Simulation summary

DFT (PBE) predicts that a sheet of Hf2SnS3Se3 has an effective mass of electrons of 0.38 mₑ.
r2SCAN meta-GGA gives Ga3AsP2O12 (C2) ((001)-plane biaxial strain: -1.6%) an effective mass of electrons of 0.57 mₑ.
PBE+D3(BJ) predicts that GeMgO2 (P21/m) has an effective mass of electrons of 0.82 mₑ.
DFT (PBEsol) gives SrCaO2 (R-3m) (-1.2% uniaxial strain along [0001]) an effective mass of electrons of 0.53 mₑ.
DFT-LDA gives tungsten(IV) sulfide (P63/mmc) an effective mass of electrons of 0.49 mₑ.
DFT (PBEsol) predicts that Ga2PAs (P-4m2) ((100)-plane biaxial strain: +1%) has an effective mass of electrons of 0.06 mₑ.
DFT (PBE) gives GaAlAs2 (Cm) an effective mass of electrons of 0.07 mₑ.
GLLB-SC gives Zn4HfGeSi2N8 (P1) an effective mass of electrons of 0.31 mₑ.
r2SCAN meta-GGA gives ThZr2O6 (P-31m) (remark: doubtful) an effective mass of electrons of 2.16 mₑ.
BLYP predicts that Bi2FeAlO6 (R3) (remark: doubtful) has an effective mass of electrons of 5.54 mₑ.
DFT-LDA predicts that Sr2BiTaO6 (Pmm2) (remark: doubtful) has an effective mass of electrons of 0.96 mₑ.
WC predicts that PbSbS2Br (C2/m) (+2% uniaxial strain along [100], other dimensions held) has an effective mass of electrons of 0.30 mₑ.